{"formula": "CdHgSSe", "sg": "R3m", "xc": "Stillinger-Weber (force field)", "remark": "without LO-TO splitting", "top zone-centre optical mode [1/cm]": 357}
{"formula": "Zr2SiGe", "sg": "Immm", "xc": "vdW-DF-cx", "remark": "doubtful: it includes the strain energy of another functional's geometry", "enthalpy of formation [eV/atom]": -0.65}
{"formula": "Cu6InBi", "sg": "Pmm2", "case": "+1.5% biaxial strain in the (001) plane", "xc": "GGA-PBE", "cell parameter a [Å]": 4.327, "cell length b [Å]": 5.762, "cell parameter along the c axis [Å]": 5.036, "calculated density [g/cm³]": 9.324, "⟨dNN⟩ [Å]": 2.627, "minimum distance from Cu to its nearest neighbors [Å]": 2.509}
{"formula": "HfZrGe2O8", "sg": "I-4", "xc": "GGA-PBEsol", "average volume per atom [Å3/atom]": 10.3}
{"formula": "Ba2TiRuO6", "sg": "P4/mmm", "case": "-1% biaxial strain in the (001) plane", "xc": "r²SCAN", "density of states within about 0.2 eV of the Fermi energy [states/eV per atom]": 0.136, "degree of spin polarisation around EF [%]": -59.67, "maximum atom-resolved spin moment [μB]": 1.372}
{"formula": "Mg6AuAg", "sg": "P4/mmm", "xc": "GGA-PBEsol", "average volume per atom [Å3/atom]": 19.1}
{"formula": "ZrTi2N2O", "sg": "I4mm", "xc": "MACE-MPA-0 (machine-learned potential)", "polycrystalline shear modulus in the Voigt-Reuss-Hill approximation [GPa]": 85.59, "Hill-averaged Young's modulus [GPa]": 230.6, "second-order elastic constant C11 [GPa]": 382.1, "second-order elastic constant C12 [GPa]": 194.6, "second-order elastic constant C13 [GPa]": 200.7, "second-order elastic constant C33 [GPa]": 314.0}
{"formula": "Nb3N2", "sg": "R-3m", "xc": "SevenNet-l3i5 (machine-learned potential)", "second-order elastic constant C44 [GPa]": 73.26, "ν_VRH": 0.346, "longitudinal sound velocity vl (polycrystalline) [km/s]": 5.936, "transverse elastic wave velocity in the polycrystal [km/s]": 2.880, "Debye temperature ΘD from the average sound velocity [K]": 413.0}